{"formula": "c-Si", "case": "substitutional chromium (Cr(Si)), lowest-energy structure taken separately for each charge", "xc": "DD-r2SCAN", "lowest principal value of the elastic dipole (positive if it expands the crystal) (charge -1, Fermi level at the valence band top) [eV]": -1.0, "middle principal value of the elastic dipole (positive if it expands the crystal) (charge -1, Fermi level at the valence band top) [eV]": -0.1, "highest principal value of the elastic dipole (positive if it expands the crystal) (charge -1, Fermi level at the valence band top) [eV]": 8.4}
{"formula": "Ta(CH3)3Cl2 + BH3 → TaH(CH3)3Cl + BH2Cl (gas-phase ligand exchange)", "xc": "ωB97X-D3(BJ)", "Ta-H distance (new bond in the first product) [Å]": 1.75, "Ta-H Mayer bond order (new bond in the first product)": 0.96, "Hirshfeld charge on the Ta in the first product [e]": 0.65}
{"formula": "the reaction Me-amd* + HCOOH* → HMe-amd* + HCOO* on Ru(10-11)", "case": "HMe-amd: N,N'-dimethylacetamidine, Me-amd: N,N'-dimethylacetamidinate", "xc": "r2SCAN+rVV10//rev-vdW-DF2", "remark": "not checked against measurements", "reaction energy (each species adsorbed separately) [eV]": -0.52}
{"formula": "TiSi2 (titanium silicide)", "sg": "Fddd", "case": "free-standing wire, 0.47 nm across and running along [100],, a < b < c setting, 6 atoms per wire unit cell, composition Ti2Si4", "xc": "RPBE on rescaled r2SCAN geometries", "remark": "this method missed its lab check on elements' work functions; partly reconstructed from the ideal cut", "work function [eV]": 3.85}